Zr3Co8Zn in R3m by DFT (r2SCAN) -> volume 13.4 Å³ per atom
La2O2Si in I4/mmm, tetragonal, non-spin-polarized by DFT (r2SCAN) -> volume 22.3 Å³ per atom
YHf2N3 in P-3m1 by DFT (r2SCAN) -> volume 12.4 Å³ per atom
AlCoSi in P21/m, monoclinic by DFT (r2SCAN) -> volume 13.4 Å³ per atom
FeS6Ta2 in Cm, monoclinic by DFT (r2SCAN) -> volume 19.3 Å³ per atom
CaInP in P4/nmm, tetragonal by r2SCAN+rVV10 -> volume 25.4 Å³ per atom
CuGaZr4 in I422, tetragonal by DFT (r2SCAN) -> volume 19.6 Å³ per atom
CdMnTe3Zn in Imm2, orthorhombic by DFT (r2SCAN) -> volume 31.6 Å³ per atom